{"formula": "O4 Pd1 Pt1 Rb2", "sg": "Amm2, orthorhombic", "case": "+2.4% biaxial strain in the (100) plane, other dimensions held", "xc": "DFT-r2SCAN", "mean NN distance [Å]": 2.203, "minimum distance from O to its nearest neighbors [Å]": 1.967, "longest center-to-vertex distance in the O coordination polyhedron [Å]": 1.975}
{"formula": "YPdGeSi", "sg": "Cmcm", "case": "+1% biaxial strain in the (010) plane", "xc": "DFT-PBEsol", "average volume per atom [Å³/atom]": 18.4}